Computed values

r2SCAN on r2SCAN+rVV10 geometries predicts that a C atom (in C3H7AlO; bonded to H, O and 2 C) of the adsorbed product of the step O-H* + O-AlMe(OiPr)* → (O)2Al(OiPr)* + CH4 (earlier: AlMe2(OiPr) monomer binds at O-H and loses Me as CH4) on amorphous SiO₂ surface at a coverage of 4.1 OH per nm² (coverage 0.69 × 10¹⁴ cm⁻²) (remark: one small patch, and a learned potential made the glass; the surface is metastable, as it has a lower form; the product may have lower forms) has an initial-state Bader charge of C (no core hole) of 0.53 e, a Bader charge of C with the core hole (hole charge included) of -0.54 e and a Bader electrons gained by the adsorbate upon core-hole creation (overestimates the charge transfer) of 0.09.